- inward transport of atomic oxygen at the silicon-terminated (112) facet of MoSi₂ in its tetragonal form, the most weakly bound atom of an adsorbed layer of 9.7 O atoms/nm² (8 per cell), with the others left on the surface, from its most stable site on the surface to that up to 2.15 Å deep: rev-vdW-DF2 + harmonic transition-state theory (remark: not checked against measurements; the layer reconstructs the surface, and other reconstructions may be lower; metastable, as a structure with another adatom moved lies lower) lg(k/s⁻¹) at 200 °C -1.6, lg(k/s⁻¹) at 300 °C 1.0, lg(k/s⁻¹) at 400 °C 2.8
- Si₂₈B₆P₄O₇₅ model of BPSG with three B and two P for every 14 Si, reaction Si-O + HCl → Si-Cl + H-O of one molecule with one Si-O bond, at one 1.61 Å bond picked as typical, with the attacked Si bonded to 4 O, and the leaving O to 2 Si at an angle of 147° to the bond: transition-state theory on r2SCAN+rVV10 (remark: not checked against measurements; the glass is a bond-switching model; may be several orders of magnitude too high; the highest of 2 saddles; rough, as the saddle's unstable mode wasn't resolved; no tunnelling or back reaction) log10 of the rate constant in s⁻¹ from the pre-reaction complex at 25 °C -21.8, log10 of the reaction rate per bond in s⁻¹ at 25 °C, in equilibrium with the gas at 1 bar -22.6
- inward diffusion of O at the N-terminated ε-TaN(10-11) surface, 1.2 O atoms/nm², from its most stable site on the surface to that up to 2.15 Å deep: rev-vdW-DF2 + harmonic transition-state theory (remark: not checked against measurements) lg(k/s⁻¹) at 200 °C -15.5, lg(k/s⁻¹) at 300 °C -10.6, lg(k/s⁻¹) at 400 °C -7.1
- amorphous SiOₓ with x = 1.75 (modelled as Si40O70), reaction Si-O + HBr → Si-Br + H-O of one molecule with one Si-O bond, at one 1.64 Å bond picked for a low product, with the attacked Si bonded to 4 O, and the leaving O to 2 Si at an angle of 128° to the bond: transition-state theory on r2SCAN+rVV10 (remark: not checked against measurements; the glass is a bond-switching model; other bonds change too; may be several orders of magnitude too high; a higher saddle may lie on the way; no tunnelling or back reaction) log10 of the rate constant in s⁻¹ from the pre-reaction complex at 25 °C -32.5, log10 of the reaction rate per bond in s⁻¹ at 25 °C, in equilibrium with the gas at 1 bar -38.3
- subsurface O migration toward the (111) surface of Rh, the most weakly bound atom of an adsorbed layer of 14.2 O atoms/nm² (8 per cell), with the others left on the surface, from its most stable site up to 2.15 Å deep to that on the surface: RPBE + harmonic transition-state theory on rescaled rev-vdW-DF2 geometries and vibrations (remark: not checked against measurements; the saddle leads to a state with a displaced host atom) lg(k/s⁻¹) at 200 °C 1.9, lg(k/s⁻¹) at 300 °C 4.0, lg(k/s⁻¹) at 400 °C 5.4
- outward diffusion of O at the Al/Ru-terminated RuAl(110) surface, the most weakly bound atom of an adsorbed layer of 10.5 O atoms/nm² (8 per cell), with the others left on the surface, from its most stable site up to 2.15 Å deep to that on the surface: RPBE + harmonic transition-state theory on rescaled rev-vdW-DF2 geometries and vibrations (remark: not checked against measurements; the saddle leads to a state with another adatom moved) lg(k/s⁻¹) at 200 °C 9.2, lg(k/s⁻¹) at 300 °C 9.8, lg(k/s⁻¹) at 400 °C 10.3
- N out-diffusion at the Si/Ti-terminated TiSi(210) surface, axes b < c < a, the most weakly bound atom of an adsorbed layer of 5.1 N atoms/nm² (5 per cell), with the others left on the surface, from its most stable site 2.15 to 4.3 Å deep to that up to 2.15 Å deep: rev-vdW-DF2 + harmonic transition-state theory (remark: not checked against measurements) lg(k/s⁻¹) at 200 °C 1.0, lg(k/s⁻¹) at 300 °C 3.0, lg(k/s⁻¹) at 400 °C 4.5
- F penetration into Ir(111), the most weakly bound atom of an adsorbed layer of 10.3 F atoms/nm² (6 per cell), with the others left on the surface, from its most stable site on the surface to that 2.15 to 4.3 Å deep: r2SCAN+rVV10 + harmonic transition-state theory on rescaled rev-vdW-DF2 geometries and vibrations (remark: not checked against measurements; rough, as the saddle is mainly a motion of other atoms; the saddle leads to a state with a displaced host atom) lg(k/s⁻¹) at 200 °C -54.3, lg(k/s⁻¹) at 300 °C -42.6, lg(k/s⁻¹) at 400 °C -34.5
- outward diffusion of N at the Mo(100) surface, 1.3 N atoms/nm², from its most stable site up to 2.15 Å deep to that on the surface: BEEF-vdW + harmonic transition-state theory on rescaled rev-vdW-DF2 geometries and vibrations (remark: the same calculation in rev-vdW-DF2 missed its lab check; run without spin, though it may be magnetic) lg(k/s⁻¹) at 200 °C -5.8, lg(k/s⁻¹) at 300 °C -2.5, lg(k/s⁻¹) at 400 °C -0.2